First-principles data

amorphous indium-gallium oxide (2:1 In:Ga), Ga atom (bonded to 4 O; 3.49 Å from the defect) at an O vacancy (charge 0; the missing O was bonded to 4 In; nearest metals In at 1.8 Å, In at 1.9 Å, In at 2.4 Å, In at 2.5 Å and Ga at 3.5 Å) by r²SCAN (remark: such values missed their lab check; a learned potential made the glass) → quadrupole coupling C_Q of ⁷¹Ga 23.3 MHz, field-gradient asymmetry η 0.17
amorphous gallium-zinc oxide (2:1 Ga:Zn), O atom (bonded to 2 Ga and 1 Zn; to 3 Ga and 1 Zn without the defect; 3.06 Å from the defect) at an O vacancy (charge +2; the missing O was bonded to 2 Ga and 1 Zn; nearest metals Ga at 2.1 Å, Zn at 2.1 Å, Ga at 2.5 Å, Zn at 2.8 Å and Ga at 3.1 Å) by LAK on r²SCAN geometries (remark: such values missed their lab check; a learned potential made the glass; includes a lasting rearrangement of the glass) → quadrupole coupling C_Q of ¹⁷O 4.00 MHz
amorphous indium-gallium oxide (3:1 In:Ga), O atom (bonded to 2 In and 1 Ga at 1.87 to 2.24 Å), undefected host, quenched structure no. 6 by HSE06 on r²SCAN geometries (remark: such values missed their lab check; a learned potential made the glass) → quadrupole coupling C_Q of ¹⁷O 4.38 MHz
uncovered (0001) surface of the hexagonal phase of La2O3, ordered monolayer of the thiol C6H6S (R-SH → RS* + H*, R = phenyl, H* on a surface anion), coverage 2.99 molecules nm⁻², 2 per surface cell by rev-vdW-DF2 (remark: includes a rearrangement of the surface) → mean number of bonds to the surface 3 per molecule, mean bond length from the molecule's S to the surface's La 3.17 Å, bond length from the molecule's C to the surface's La 3.36 Å
Ge DB (O_3 back-bonds) with added Cl near the GeO2/Ge(001) interface, 3.6 Å from interface 2 on the amorphous GeO2 side by HSE06 (remark: one site in one model; a nearby site is lower; a lower state of another sort isn't counted; the site was built around H, so may be tight; a lower structure may be missing; not checked against measurements) → binding energy (positive if bound) relative to a free Cl atom (charge 0 before and after) 3.36 eV, binding energy (positive if bound) relative to a free Cl atom (Fermi level at mid-gap of Ge) 3.36 eV
magnesium oxide, defect pair of aluminum substituting for magnesium and lithium substituting for magnesium, ground-state configuration in each charge state by HSE06 (remark: not checked against measurements) → lowest principal value of the elastic dipole (positive if it expands the crystal) (charge 0) -5.8 eV, middle principal value of the elastic dipole (positive if it expands the crystal) (charge 0) -4.7 eV, highest principal value of the elastic dipole (positive if it expands the crystal) (charge 0) -4.6 eV
gas-phase dissociative ionization e⁻ + CoCp(PMe3) → Co(PMe3)⁺ + Cp + 2 e⁻ by PBE0-D3(BJ)//ωB97X-D3(BJ) (remark: not checked against measurements) → thermochemical threshold energy at 0 K 9.05 eV
chlorine substituting for oxygen in amorphous indium gallium zinc oxide (In:Ga:Zn = 2:1:2), on O site, pre-defect bond distances to Ga/Zn/In = 1.80/1.96/2.10 Å by HSE06 (remark: a learned potential made the glass; not checked against measurements; one site in one model) → Fermi level, counted upwards from the conduction band minimum, at which the ion takes two electrons and parts into a neutral O vacancy and a distant ion (charge +1) 0.47 eV
carbon substituting for oxygen together with added hydrogen near the amorphous HfO2/amorphous InGaZn4O7 interface, 3.7 Å from interface 1 on the amorphous InGaZn4O7 side by r²SCAN (remark: one site in one model; includes a wider rearrangement of the stack; an unsure charge correction; the passivant doesn't stay bonded at the defect; not checked against measurements) → binding energy (positive if bound) relative to a free H atom (Fermi level at the VBM of amorphous InGaZn4O7) 4.20 eV, binding energy (positive if bound) relative to a free H atom (Fermi level at mid-gap of amorphous InGaZn4O7) 3.54 eV, binding energy (positive if bound) relative to a free H atom (Fermi level at the CBM of amorphous InGaZn4O7) 2.88 eV
adsorbate-free Si0.5Ge0.5(100)-p(2×2) (buckled dimers), etch step (*Ge)2(*SiCl)GeCl → the surface without it + GeCl2(g) (GeCl2 leaving, with its neighbour's Cl; once the site has reacted with 1 Cl2), simulation cell of 1.22 nm² by r²SCAN+rVV10 (remark: one random arrangement of the alloy; the saddle covers only part of the step; the saddle may be that of another motion) → change in the cell's outward dipole (at the transition state, from the surface before the step) 0.22 e Å, Hirshfeld charge of the reacting Si atom (at the transition state) 0.13 e, Hirshfeld charge of the reacting Cl atom (at the transition state) -0.08 e
the aqueous cleavage of the Si-H bond of SiH(OH)2-H by OH⁻, 3 further explicit waters, etchant at 1 mol/L, associative path by r²SCAN-D4/SMD//B3LYP-D4 (remark: this method missed its lab check) → Gibbs energy of the reactant complex relative to the separated reactants (25 °C) -14.0 kJ/mol, Gibbs energy of the first transition state relative to the separated reactants (Si-O forms, 25 °C) 32.7 kJ/mol, Gibbs energy of the first intermediate relative to the separated reactants (adduct, 25 °C) 3.9 kJ/mol, Gibbs energy of the second transition state relative to the separated reactants (Si-H breaks, 25 °C) 23.0 kJ/mol, Gibbs energy of the second intermediate relative to the separated reactants (with the bond broken and a new group on the center, 25 °C) -14.6 kJ/mol, Gibbs energy of the third transition state relative to the separated reactants (H transfer, 25 °C) -13.1 kJ/mol
o-Hf0.5Zr0.5O2(100)/a-SiO2 heterostructure, O atom (bonded to 2 Si at 1.61 to 1.66 Å with an angle of 122°; 4.2 Å from the defect's centre; 1.6 Å into the amorphous SiO2 from the interface) at an O vacancy (charge +2; 0.4 Å into the orthorhombic Hf0.5Zr0.5O2 from the interface) in a stack by HSE06 (remark: one small model of the interface; the alloy is an ordered stand-in) → intrinsic-atomic-orbital (IAO) charge of O (ground state) -0.90 e